Calculated properties

Crystal, Space group, Case, Method, Result
Ti3Ga2Al, Cmmm, "(001) surface, ending in Ga2Al over 3 Ti and, on the other side, ending in 3 Ti over Ga2Al", DFT-r2SCAN, mean surface energy 2.37 J/m²; mean tensile surface stress averaged over directions 1.0 N/m
MgAlON(110) slab, "Pca2_1, no. 29", "AlN-terminated, with AlN beneath and, on the other side, MgO-terminated, with AlN beneath", DFT-r2SCAN, mean surface energy 1.99 J/m²; filled surface states above valence top 0.26 eV; empty surface states below conduction bottom 0.57 eV; mean tensile surface stress averaged over directions -0.3 N/m
Cd3O2S(101) slab, "Cc, no. 9", "Cd-terminated, with CdO2S beneath", DFT-r2SCAN, mean surface energy 0.66 J/m²; mean tensile surface stress averaged over directions -0.2 N/m
PrMgPt(0001) slab, "P-62m, no. 189", "Pr3Pt-terminated, with Mg3Pt2 beneath and, on the other side, Mg3Pt2-terminated, with Pr3Pt beneath", DFT-r2SCAN, mean surface energy 1.12 J/m²; mean tensile surface stress averaged over directions 1.0 N/m
Sc3PdPt2In3(11-21) slab, "P-62m, no. 189", "terminated by a half-occupied layer of Pd, with 2 Pt beneath and, on the other side, terminated by a half-occupied layer of Pd, with In beneath", DFT-r2SCAN, mean surface energy 1.31 J/m²; mean tensile surface stress averaged over directions 1.3 N/m
BaAg2SnTeSe3(-111) slab, "P1, no. 1", "Se-terminated, with Se and AgSn beneath and, on the other side, TeSe-terminated, with BaAg beneath", r2SCAN+rVV10, mean surface energy 0.46 J/m²; mean tensile surface stress averaged over directions 1.2 N/m
germanium diselenide(010) slab, "Fdd2, no. 43", "Ge-terminated, with Se beneath and, on the other side, Se-terminated, with Se and Ge beneath", r2SCAN+rVV10, mean surface energy 0.41 J/m²; filled surface states above valence top 0.37 eV; mean tensile surface stress averaged over directions 0.0 N/m
Y3RuPd2(001) slab, "P4/mmm, no. 123", "Y-terminated, with Ru beneath and, on the other side, Pd-terminated, with Y beneath", DFT-r2SCAN, mean surface energy 1.38 J/m²; mean tensile surface stress averaged over directions 0.4 N/m
MnTiVSe2S2(201) slab, "Cm, no. 8", "terminated by a half-occupied layer of Mn, with S beneath", DFT-r2SCAN, mean surface energy 0.56 J/m²; mean tensile surface stress averaged over directions 0.3 N/m
Na14LiBa14N6, Fm-3m, "(100) surface, ending in 4 Na over Ba, 4 Na and 4 Na and, on the other side, ending in Ba over N", DFT-r2SCAN, mean surface energy 0.27 J/m²; mean tensile surface stress averaged over directions 0.2 N/m
YPd2Al, P63/mmc, "(10-10) surface, ending in 2 Al over YPd2 and, on the other side, ending in YPd2 over YPd2", DFT-r2SCAN, mean surface energy 1.55 J/m²; mean tensile surface stress averaged over directions 0.7 N/m
CuMg6ZnO8(001) slab, "P4/mmm, no. 123", "CuMgO2-terminated, with Mg2O2 beneath and, on the other side, Mg2O2-terminated, with MgZnO2 beneath", DFT-r2SCAN, mean surface energy 1.01 J/m²; mean tensile surface stress averaged over directions 4.7 N/m
AlB2-type VB2, P6/mmm, "(0001) surface, ending in V over 2 B and, on the other side, ending in 2 B over V", DFT-r2SCAN, mean surface energy 3.49 J/m²; mean tensile surface stress averaged over directions 2.7 N/m
Zr4N3(100) slab, "C2/m, no. 12", "N-terminated, with 2 Zr beneath and, on the other side, terminated by 2 Zr, with 2 N beneath", DFT-r2SCAN, mean surface energy 2.46 J/m²; mean tensile surface stress averaged over directions 0.3 N/m
kesterite AgCuZnSnSe4(110) slab, -, "Se-terminated, with AgZn beneath and, on the other side, Se-terminated, with CuSn beneath", r2SCAN+rVV10, mean surface energy 0.57 J/m²; mean tensile surface stress averaged over directions 0.4 N/m
BaAu2GeSe4(011) slab, "I222, no. 23", "terminated by a half-occupied layer of Ba, with Se beneath", r2SCAN+rVV10, mean surface energy 0.47 J/m²; mean tensile surface stress averaged over directions 0.3 N/m
SrPd2P2(001) slab, "I4/mmm, no. 139", "terminated by a half-occupied layer of P, with Sr beneath and, on the other side, terminated by a half-occupied layer of P, with 2 Pd beneath", DFT-r2SCAN, mean surface energy 0.92 J/m²; mean tensile surface stress averaged over directions 0.8 N/m
TaMo5(001) slab, "C2/m, no. 12", "Mo-terminated, with Mo, Mo, Mo and Ta beneath and, on the other side, Mo-terminated, with Ta beneath", DFT-r2SCAN, mean surface energy 3.42 J/m²; mean tensile surface stress averaged over directions 3.0 N/m
Sr2CuZnO2Se2, P3m1, "(10-10) surface, ending in CuO (out of CuZnO2) over SrSe and, on the other side, ending in ZnO (out of CuZnO2) over SrSe", DFT-r2SCAN, mean surface energy 0.54 J/m²; mean tensile surface stress averaged over directions 0.0 N/m
Sc4Pd3Cu(100) slab, "P4/mmm, no. 123", "terminated by 4 Sc, with Pd3Cu beneath and, on the other side, Pd3Cu-terminated, with 4 Sc beneath", DFT-r2SCAN, mean surface energy 1.69 J/m²; mean tensile surface stress averaged over directions 0.9 N/m
YRh2B2C, I4/mmm, "(001) surface, ending in B over 2 Rh and, on the other side, ending in YC over B", DFT-r2SCAN, mean surface energy 2.01 J/m²; mean tensile surface stress averaged over directions 1.4 N/m
TiW7(211) slab, "Im-3m, no. 229", "terminated by 4 W, with TiW3 beneath and, on the other side, TiW3-terminated, with 4 W beneath", DFT-r2SCAN, mean surface energy 3.65 J/m²; mean tensile surface stress averaged over directions 3.1 N/m
CuInTiS4, Imma, "(001) surface, ending in half a plane of Cu over 2 S and, on the other side, ending in half a plane of Cu over Ti2S4", DFT-r2SCAN, mean surface energy 0.51 J/m²; mean tensile surface stress averaged over directions 0.3 N/m
La2Ni2Zn3Al(001) slab, "Cm, no. 8", "terminated by a half-occupied layer of Zn, with La beneath and, on the other side, terminated by a half-occupied layer of Zn, with Zn and LaNi beneath", DFT-r2SCAN, mean surface energy 1.29 J/m²; mean tensile surface stress averaged over directions 0.8 N/m